## CoIrRu [P3m1, trigonal]
PET-OMat-S (machine-learned potential) results
modulus of rigidity (Hill average): 160.3 GPa
polycrystalline Young's modulus (Hill): 396.2 GPa
C11: 505.2 GPa
C12: 143.7 GPa
C13: 110.3 GPa
C33: 509.3 GPa

## Pb3Ge5 [P3m1]
PET-OMat-S (machine-learned potential) results
modulus of rigidity (Hill average): 18.68 GPa
polycrystalline Young's modulus (Hill): 48.49 GPa
C11: 66.36 GPa
C12: 29.36 GPa
C13: 22.67 GPa
C33: 78.09 GPa

## In3GaPSb3 [Pmm2], on the lattice of In3GaAsSb3
PBEsol results
modulus of rigidity (Hill average): 24.20 GPa
polycrystalline Young's modulus (Hill): 61.20 GPa

## Ga3In2BSb6 [Pmm2, orthorhombic]
PET-OMat-S (machine-learned potential) results
modulus of rigidity (Hill average): 25.54 GPa
polycrystalline Young's modulus (Hill): 64.45 GPa

## TlInI2 [P4/mmm]
PBEsol results
modulus of rigidity (Hill average): 9.55 GPa
polycrystalline Young's modulus (Hill): 25.26 GPa
C11: 38.89 GPa
C12: 15.97 GPa
C13: 15.98 GPa

## zinc-blende BSb
PBE results
modulus of rigidity (Hill average): 84.66 GPa
polycrystalline Young's modulus (Hill): 197.1 GPa
C11: 184.2 GPa
C12: 54.43 GPa
C44: 101.1 GPa

## 2H-Si
Stillinger-Weber (force field) results
modulus of rigidity (Hill average): 47.96 GPa
polycrystalline Young's modulus (Hill): 124.3 GPa
E − E(R-3): -186.8 meV atom⁻¹
experiment: Si (Fd-3m): shear modulus = 68.9 GPa, Young's modulus = 163 GPa (single crystal, listed for {111} crack plane)

## TaHfO4 [R-3m, rhombohedral]
MACE-MPA-0 (machine-learned potential) results
modulus of rigidity (Hill average): 88.62 GPa
polycrystalline Young's modulus (Hill): 240.6 GPa
C11: 388.9 GPa
C12: 198.8 GPa
C13: 254.5 GPa
C33: 339.8 GPa

## TiTaWSi6 [P2]
SevenNet-l3i5 (machine-learned potential) results
modulus of rigidity (Hill average): 63.64 GPa
polycrystalline Young's modulus (Hill): 170.5 GPa
polycrystalline Poisson's ratio ν (Hill average): 0.340
v_L (polycrystal): 5.878 km/s
polycrystalline transverse sound velocity: 2.896 km/s
θ_D^el: 400.4 K

## S [P3221, trigonal]
PBEsol results
modulus of rigidity (Hill average): 7.40 GPa
polycrystalline Young's modulus (Hill): 18.68 GPa
C11: 8.66 GPa
C12: 3.43 GPa
C13: 9.22 GPa
experiment: S (Fddd): Young's modulus = 19.4 GPa; S (orthorhombic, Fddd): shear modulus = 5.3 GPa (single crystal, 298 K, isotropic average)

## Al2YLuO6 [P4/mmm, tetragonal]
MACE-MPA-0 (machine-learned potential) results
modulus of rigidity (Hill average): 136.4 GPa
polycrystalline Young's modulus (Hill): 332.3 GPa
C11: 365.6 GPa
C12: 113.0 GPa
C13: 111.2 GPa
C33: 368.4 GPa

## Mg3PCl3 [Pm-3m, cubic]
PBEsol results
modulus of rigidity (Hill average): 37.59 GPa
polycrystalline Young's modulus (Hill): 92.39 GPa
C11: 113.2 GPa
C12: 28.56 GPa
C44: 34.72 GPa